First-principles data

Q: What does r²SCAN+rVV10 give for a substrate-free ZrO$_2$ film 4 cation layers thick, cut parallel to the (111) plane of the monoclinic P21/c crystal (nothing adsorbed on either face) (remark: not checked against measurements)?
A: The avg. bond length (cation layer no. 1 from the surface, top/bottom avg.) is 2.116 angstrom and the avg. bond length (cation layer no. 2 from the surface, top/bottom avg.) is 2.138 angstrom.

Q: What does r²SCAN+rVV10 give for a t-Hf$_{0.5}$Zr$_{0.5}$O$_2$ (112) slab in vacuum (P42/nmc, 8 cation layers) (cations ordered in alternating Hf and Zr planes, 1 HF added to each face of the 37 Å² surface cell, Miller indices for a 3.6 × 3.6 × 5.2 Å cell) (remark: not checked against measurements; it may have no barrier to the lower form; sensitive to the arrangement of H; only metastable)?
A: The mean nearest-neighbor cation–anion distance in cation layer 1 from the face with higher E$_{vac}$ is 2.072 angstrom, the mean nearest-neighbor cation–anion distance in cation layer 2 from the face with higher E$_{vac}$ is 2.108 angstrom, the mean nearest-neighbor cation–anion distance in cation layer 3 from the face with higher E$_{vac}$ is 2.165 angstrom, the mean nearest-neighbor cation–anion distance in cation layer 4 from the face with higher E$_{vac}$ is 2.136 angstrom, the mean nearest-neighbor cation–anion distance in cation layer 5 from the face with higher E$_{vac}$ is 2.140 angstrom and the mean nearest-neighbor cation–anion distance in cation layer 6 from the face with higher E$_{vac}$ is 2.168 angstrom.

Q: What does r²SCAN+rVV10 give for a freestanding HfO$_2$ membrane with (100) faces and 6 cation layers, derived from the antipolar orthorhombic Pbca polymorph (pristine surface, indexed using lattice parameters 10.0, 5.2 and 5.0 Å) (remark: not checked against measurements)?
A: The avg. bond length (cation layer no. 1 from the surface, top/bottom avg.) is 2.075 angstrom, the avg. bond length (cation layer no. 2 from the surface, top/bottom avg.) is 2.128 angstrom and the avg. bond length (cation layer no. 3 from the surface, top/bottom avg.) is 2.135 angstrom.